Compound; Symmetry; Case; Functional; Mean distance to the nearest neighbour [Å]; Distance between the film's outermost nuclei [Å]; Shortest distance between two atoms [Å]
orthorhombic HfMo(010) surface; Cmmm, No. 65; 9.8 Å thin film; GGA-PBE; 2.762; 7.684; 2.698
rhombohedral Al2O3(11-20) surface; R3m, No. 160; 9.1 Å thin film; GGA-PBE; 1.813; 8.737; 1.711